Calculations on CH2OH adsorbed on Ru(0001) precovered with 11.8 F per nm² (1.02 nm² cell) with rev-vdW-DF2 (remark: this method missed its lab check on clean surfaces; the layer rearranges into a higher form than its reference, and a lower one may exist) yield a formation energy w.r.t. CH4(g) + H2O(g) + H2(g) of 1.10 eV and a weakening of adsorption relative to the clean surface (positive if weaker) of 0.32 eV.
With HSE06 (relaxed in HSE06), we obtain for an O vacancy in amorphous Sn-Zn oxide (Sn:Zn = 1:1) (mean over sites, Fermi level at the conduction band minimum, against ½O2) (remark: a learned potential made the glass; not checked against measurements; some of its traps are shallow in r2SCAN, and may ionise in a larger cell) an E^f (q = 0) of 3.11 eV.
With r2SCAN+rVV10//rev-vdW-DF2, we obtain for CH2CCHC(CH2)O(ads) on RuAl(110) with Al/Ru termination (remark: the same calculation in rev-vdW-DF2 missed its lab check; the slab's lower magnetic state isn't used) a formation energy w.r.t. CH4(g) + H2O(g) + H2(g) of 4.97 eV.
Calculations on interstitial O near the Si(001)/HfO2 interface (6.5 Å into the amorphous HfO2 from interface 1, the upper (001) face of Si against HfO2, bonded to 3 Hf + 1 O at charge 0, bonded to 3 Hf at charge -2, Fermi level at the VBM of Si, against O2 molecules) with r2SCAN (remark: one site in one model; not checked against measurements) yield a defect formation energy E_f for q = 0 of 1.06 eV.